DFT results

[vdW-DF-C09] NbWS4 [P-6m2], neutral antisite niobium on the tungsten sublattice (Nb_W), 24-atom cell (remark: doubtful): DOS near EF (about ±0.4 eV) = 0.473 states/eV per atom